[PET-OMat-S (machine-learned potential)] zincblende ZnS: E − E(P63mc, form 1) = -0.29 meV/atom
[r²SCAN] 2H-SiC (space group P63mc), started as wurtzite: E − E(P63mc, form 1) = 4.15 meV/atom